DFT results

compound, case, functional, remark, result
"GaN (wurtzite), B content 16.7% of cation sites", "(0001) film, εxx = εyy = 0%, single SQS cell (Ga₄₀B₈N₄₈)", DFT-r2SCAN, not checked against measurements, cell length a 3.076 Å; c-axis lattice constant 5.051 Å
p(2×2) asymmetric-dimer reconstruction of clean Si(100), "O atom (bonded to C and Ti, and to Si of the surface; one of 2 alike) of intact adsorbed Ti(OMe)4, surface coverage 0.85 nm⁻²", r2SCAN ΔSCF on r2SCAN+rVV10 geometries, not checked against measurements, core-level O 1s binding-energy shift (relative to O bonded to C and Ti in gaseous Ti(OMe)4) 1.06 eV; initial-state part of the O 1s shift (relative to O bonded to C and Ti in gaseous Ti(OMe)4) 2.87 eV; final-state (screening) part of the O 1s shift (relative to O bonded to C and Ti in gaseous Ti(OMe)4) -1.81 eV